Simulation summary

a free-standing (101) film of 8 cation layers cut from polar orthorhombic (Pca21) HfO2, polar axis c, with 1 × (O²⁻ added on the positive face and O²⁻ taken off on the negative face) per 36 Å² cell by r2SCAN+rVV10 (remark: not checked against measurements; includes the effect of the field from its faces' net charge) => surface excess stress per side of the slab, parallel to the 5.01 Å cell axis (negative if compressive) -0.94 N/m, surface excess stress per side of the slab, at right angles to the 5.01 Å cell axis (negative if compressive) 8.09 N/m, excess shear stress per face along the 5.01 Å cell edge (absolute value) 0.46 N/m